DFT results

Pb3ZrNb2O9 (P4/mmm), under biaxial strain of -2% in the (001) plane / PET-OMat-S (machine-learned potential) / energy relative to the unstrained cell: 12.51 meV/atom / mean in-plane stress, positive in tension: -7.359 GPa
AsSbSeTe2, sheet / LAK / electron affinity: 4.2 eV
AuBiSn2 (P-3m1) / WC / lowest optical phonon at the zone centre (negative if imaginary): 50.39 cm⁻¹
WGeSi (C2/m) / MACE-MPA-0 (machine-learned potential) / formation energy: -0.2 eV/atom
alpha-SnO, (001) in-plane biaxial strain of -2.25%, no out-of-plane cell relaxation / LDA (VWN) / density of states within about 0.2 eV of the Fermi level: 0.067 states/eV per atom
TaWNbP3 (Cm) / r2SCAN / formation energy: -0.8 eV/atom
KBa4Bi3O (I4/mcm), in the KBa4Sb3O lattice / r2SCAN+D3(BJ)-ATM / calculated smallest direct gap: 1.170 eV
Cs2NaAuCl6 (I4/mmm) / PBE+D3(BJ) / mean electron effective mass: 1.43 m_e
Ag2Cu2Al (R3m), uniaxial [0001] strain of +3.6% / PET-MAD-S 1.6 (machine-learned potential) / energy relative to the unstrained cell: 7.950 meV/atom / uniaxial stress, positive in tension: 4.787 GPa
BaBi2 (P6/mmm), in the BaSb2 lattice / PBE (remark: doubtful) / mean Fermi velocity: 5.379 10⁵ m/s
TiTa8AlC6 (P-6m2) / LDA / density of states within about 0.4 eV of the Fermi level: 0.450 states/eV per atom / largest spin moment on one atom: 0.001 μB
W3MoO12 (P4), -1% biaxial strain in the (100) plane / PET-OMat-S (machine-learned potential) / lowest optical phonon at the zone centre (negative if imaginary): -137.7 cm⁻¹